compound, space group, case, theory, remark, net magnetic moment μ [Bohr magnetons per atom]
AcCuTeO6, P312, -, r2SCAN+rVV10, -, 0.22
CsCl-type CoHf, -, -, DFT-PBEsol, not the ground state, 0.20
S3 Te1 V1 Zr1, P3m1, fixed HfZrS₃Te cell, rVV10, -, 0.20
C4 Cr2 Si1 Ta1, P3m1, 4.5 GPa, v2-sregTM, -, 0.41
LuFeNO, P4/mmm, -, DFT (LDA), -, 0.92
Sr2MnO2Cl2, I4/mmm, +1.6% uniaxial strain along [001], DFT (r2SCAN), -, 0.71
Au1 V1, P4/nmm, -, PBEsol+SOC, -, 0.20
Cu2 Ni1 O4 Sn1, P2/m, -, hybrid DFT (HSE06), -, 0.25